| Compound | Case | Functional | Remark | Result |
|---|---|---|---|---|
| amorphous In-Ga-Zn oxide (In:Ga:Zn = 2:1:2) | O atom (bonded to 1 In, 1 Ga and 2 Zn; 2.87 Å from the defect) at an O vacancy (charge 0; the missing O was bonded to 2 In and 2 Ga; nearest metals In at 1.9 Å, Ga at 2.1 Å, Ga at 2.2 Å, In at 2.4 Å and Zn at 2.9 Å) | HSE06 on r2SCAN geometries | such values missed their lab check; a learned potential made the glass; it may ionize in a larger cell; the sign means little, as η is near 1 | ¹⁷O QCC (C_Q) -3.63 MHz |
| ferroelectric o-phase (Pca21) Hf0.5Zr0.5O2 (001) layer between two grounded Ti-terminated TiN (111) contacts | 8 cation planes thick, ordered alloy, rock-salt TiN strained to fit the film, abrupt single-domain model, polarization counted from cubic fluorite, polarized from bottom to top, with one added H atom in the bottom electrode, one per 79 Å², neutral cell | r2SCAN+rVV10 | not checked against measurements; the film became distorted at an interface | relaxed nearest-neighbor H–Ti distance for the added H 1.74 angstrom; relaxed nearest-neighbor H–N distance for the added H 1.91 angstrom |